When HBr adsorbate on a fluorinated wz-ZnO(0001) slab with 5.6 bridging F per nm² (coverage 0.92 per nm², reacted: split into Br (on Zn) and H (on O), 1 Br-H bond opened) is calculated with r²SCAN+rVV10 (remark: the slab has an unscreened polarization field), the shortest bond from adsorbate Br to surface Zn is 2.49 Å and the shortest bond from adsorbate H to surface O is 0.97 Å.